DFT results

Q: What does RPA@r2SCAN give for W3PN2 (R32) (remark: doubtful: the cell and its end members may not have kept one structure)?
A: The formation energy referenced to the P-6m2 phases of WN and WP is 267.7 meV/atom.